Simulation summary

With r2SCAN+U, we obtain for PuInTl2Br6 [P21/c] a main component Vzz of the EFG tensor at Tl of 5.02 ×10²¹ V/m², a ηQ(Tl) of 0.40, a main component Vzz of the EFG tensor at In of 1.78 ×10²¹ V/m², a ηQ(In) of 0.62, a magnitude of the In quadrupole coupling constant of 33.3 MHz and an In NQR frequency ν_NQR (highest line) of 5.37 MHz. With r2SCAN+rVV10 shifted to the HSE06 gap, we obtain for K3Nd3P4S16 [C2/c] a refractive index at 589 nm at 25° to the c axis of 2.17, a refractive index at 589 nm for light polarized along b of 2.18 and a refractive index at 589 nm in a direction 25° from the a axis of 2.25. With r²SCAN, we obtain for InIr4Ti3 [P4/mmm] a Fermi-level DOS projected onto Ti 3d orbitals (per eV per Ti atom) of 0.72, a Fermi-level DOS projected onto Ir 5d orbitals (per eV per Ir atom) of 0.26, a Fermi-level DOS projected onto In 5s orbitals (per eV per In atom) of 0.049 and a Fermi-level DOS projected onto In 5p orbitals (per eV per In atom) of 0.17. With r²SCAN, we obtain for Sn3Ir4MgY2 [P-4m2] a calculated band gap with SOC of 0.00 eV. Calculations on K3Fe5P6O24 [C2/c] with r2SCAN+U yield an effective hole mass along a direction 4° from the a axis of 1.5 mₑ and a hole effective mass at 4° from the normal to the ab plane of 38 mₑ. With r²SCAN, we obtain for MgPd3In2 [P-3m1] a lightness (L*) of 77, a CIE 1976 a* coordinate of 19, a b* of 25 and a CIELAB chroma C* of 32. With r2SCAN + spin-orbit coupling, we obtain for PtSi64 [R-3m] a valence-band spin splitting of 0.00 meV, an α (VB spin splitting) of 0.00 eV Å, a conduction-band spin splitting of 0.00 meV and a conduction-band spin-splitting coefficient α of 0.00 eV Å. Calculations on CaZrRuO6 [P-31c] with r²SCAN yield an average Bader charge of Ca of 1.66 e, an average Bader charge of Zr of 2.65 e, an average Bader charge of Ru of 2.26 e and an average Bader charge of O of -1.10 e. With r2SCAN+U shifted to the HSE06 gap, we obtain for NiP4O11 [P21/c] a refractive index at 589 nm for light polarized along b of 1.58, a n (λ = 589 nm, E nearly ⊥ ab) of 1.59 and a refractive index at 589 nm in a direction 5° from the a axis of 1.62. With r²SCAN, we obtain for Cu2LuGdO2S2 [P4mm] a main component Vzz of the EFG tensor at O of -1.18 ×10²¹ V/m², a ηQ(O) of 0.97, a magnitude of the O quadrupole coupling constant of 0.733 MHz and an O NQR frequency ν_NQR (highest line) of 0.195 MHz. Calculations on C8H4O8Pb2 [P-1] with r2SCAN+rVV10 yield a calculated slope of the minimum direct gap vs. ln(V/V0) of 1.06 eV and a bulk modulus B of 34.9 GPa. Calculations on ZrInCuSe3 [P21/m] with r²SCAN yield a main component Vzz of the EFG tensor at Cu of 2.14 ×10²¹ V/m², a ηQ(Cu) of 0.10, a magnitude of the Cu quadrupole coupling constant of 11.4 MHz, a Cu NQR frequency ν_NQR (highest line) of 5.70 MHz, a main component Vzz of the EFG tensor at In of 1.92 ×10²¹ V/m² and a ηQ(In) of 0.42.